DFT results

Q: What does r2SCAN meta-GGA give for ordered Hg$_{0.125}$Mg$_{0.875}$S$_{0.75}$Se$_{0.25}$ [P3m1, #156]?
A: The bulk modulus K is 57 GPa.

Q: What does MACE-MPA-0 (machine-learned potential) give for ScNb$_4$Fe$_5$ [P4/mmm, #123]?
A: The bulk modulus K is 157 GPa.

Q: What does MACE-MPA-0 (machine-learned potential) give for CrNi$_4$ [I4/m, #87]?
A: The bulk modulus K is 205 GPa.

Q: What does WC give for Ag$_9$NTe$_3$ [Pm$\bar{3}$m, #221]?
A: The bulk modulus K is 80 GPa.

Task: estimate the r2SCAN meta-GGA result for Pd$_2$AuIn [P4/mmm, #123].
Answer: bulk modulus K 154 GPa

Task: estimate the MACE-MPA-0 (machine-learned potential) result for Hf2TiO [Cc] (on the lattice of Hf2ZrO).
Answer: bulk modulus K 114 GPa

Task: estimate the MACE-MPA-0 (machine-learned potential) result for Sm2Cu2In [Cmmm].
Answer: bulk modulus K 59 GPa

Q: What does r2SCAN meta-GGA give for RbAuTeSe$_2$ [C2/c, #15]?
A: The bulk modulus K is 15 GPa.

Task: estimate the PET-OMat-S (machine-learned potential) result for Sc$_2$AuAl$_4$Ge$_2$ [I4/mmm, #139].
Answer: bulk modulus K 81 GPa

Q: What does r2SCAN meta-GGA give for Ir$_8$Pt [I4/mmm, #139]?
A: The bulk modulus K is 364 GPa.

Q: What does SevenNet-l3i5 (machine-learned potential) give for ZrNbSi [P$\bar{6}$2m, #189]?
A: The bulk modulus K is 148 GPa.

Task: estimate the DFT (PBEsol) result for KSnS$_2$ [R$\bar{3}$m, #166].
Answer: bulk modulus K 40 GPa